compound & space group & method & result \\
\hline
Pr$_{4}$N$_{2}$Se$_{3}$ & C2/c & DFT (r2SCAN) & electron mass (at 26° from [101]) 0.58 m_e; electron mass (at 11° from [10−1]) 0.73 m_e; electron mass (along b) 2.7 m_e \\
Pr$_{4}$O$_{4}$(AsO$_{4}$)Br & P4$_{2}$/m & DFT (r2SCAN) & electron mass (in the ab plane) 0.44 m_e; electron mass (along c) 0.58 m_e \\
C$_{10}$H$_{8}$CdCl$_{4}$N$_{2}$ & P2$_{1}$/c & r²SCAN+rVV10 & electron mass (at 11° from c) 3.5 m_e; electron mass (at 11° from the normal to the bc plane) 3.6 m_e \\
CsSnMoF$_{6}$ & Imma & r²SCAN+U & electron mass (along b) 1.0 m_e; electron mass (along c) 1.0 m_e; electron mass (along a) 1.2 m_e \\
Ag$_{2}$MnCl$_{6}$ & R$\bar{3}$ & r²SCAN+U+rVV10 & electron mass (in the ab plane) 1.8 m_e; electron mass (along c) 1.5 m_e \\
CrVMoO7 & P-1 & r²SCAN+U & electron mass (at 48° from b) 4.3 m_e; electron mass (at 29° from the normal to the bc plane) 8.6 m_e; electron mass (at 43° from c) 21 m_e \\
Ag2Mg3Br8 & C2/m & r²SCAN+rVV10 & electron mass (along b) 0.27 m_e; electron mass (at 9° from c) 0.34 m_e; electron mass (at 9° from the normal to the bc plane) 0.45 m_e \\
C$_{22}$H$_{30}$O$_{6}$S$_{2}$ & P$\bar{1}$ & r²SCAN+rVV10 & electron mass (at 7° from b) 7.8 m_e; electron mass (at 5° from the normal to the bc plane) 23 m_e; electron mass (at 8° from the normal to the ab plane) 45 m_e \\